Task: estimate the Boltzmann transport at a constant relaxation time (r²SCAN's bands fitted to HSE06's, with spin-orbit coupling) result for Sn3Ge in Pna21 (temperature: 300, bands: hse06, doping: 20).
Answer: Seebeck coefficient with 10²⁰ electrons per cm³ at 300 K from the bands alone -28 μV/K, conductivity mass with 10²⁰ electrons per cm³ at 300 K 0.13 mₑ, complexity factor with 10²⁰ electrons per cm³ at 300 K 1.9, peak power factor with electrons at 300 K for 10 fs 4.2 μW/(cm K²), peak power factor with electrons at 300 K for 10 fs along the best axis 26.6 μW/(cm K²) and ratio of the best axis's peak power factor with electrons at 300 K to the worst axis's at that doping 3.9

Task: estimate the r2SCAN meta-GGA result for LaPdAs in P63/mmc.
Answer: net moment 0.0 μB/atom

Task: estimate the r2SCAN meta-GGA result for Zn2GeON2 in I-4m2.
Answer: calculated least direct gap 1.27 eV

Task: estimate the r2SCAN meta-GGA result for PtTiO4 in I41md.
Answer: density 7.94 g/cm³, energy above competing phases 18 meV/atom and cohesive energy 5.58 eV/atom